Simulation summary

Crystal	Space group	System	Method	Remark	me* [m₀]
Sn2SiGeO8	No. 47	(001) in-plane biaxial strain of -0.5%	DFT (PBEsol)	-	0.23
CdPbSSe	No. 160	-	revPBE	-	0.22
HgZn3S4	P3m1	+0.75% biaxial strain in the (0001) plane	DFT (PBEsol)	-	0.11
YScGa4N6	Cm	+0.8% biaxial strain in the (100) plane	DFT (PBEsol)	-	0.44
AlB5P6	No. 187	-	PBE+D3(BJ)	-	0.30
Ga7PAs6	No. 160	(0001) in-plane biaxial strain of -1.2%	DFT (PBE)	-	0.03
Sr2ScNbO6	No. 38	(010) in-plane biaxial strain of -1.5%	DFT (PBEsol)	doubtful	0.83
ZrSi3O8	No. 42	(100) in-plane biaxial strain of +3%	DFT (PBEsol)	-	0.88
In3AlGa2P6	No. 157	(0001) in-plane biaxial strain of -2%	optB86b-vdW	doubtful	0.12
HgZnS2	No. 156	-	LDA (VWN)	doubtful: the gap is so narrow that the bands may be inverted	0.05
TiSi2O6	No. 21	-	optB88-vdW	doubtful	3.65
Sc8AlInN10	No. 83	[110], [001] shear strain component = +3%	DFT (PBEsol)	doubtful	0.36
Ba2TiSnO6	No. 123	(001) in-plane biaxial strain of +1.5%	DFT (PBEsol)	doubtful	0.67
Sb2Se2Te	-	2D sheet, uniaxial strain of +1.5% in the sheet plane, transverse to the shortest primitive vector	r2SCAN+D4	-	0.12
Mo2SeS3	-	2D sheet, -1.6% uniaxial strain along the shortest lattice vector	PW91	-	0.66
Hf2Se3S	-	2D sheet, -0.8% uniaxial strain along the shortest lattice vector	DFT (PBE)	-	0.34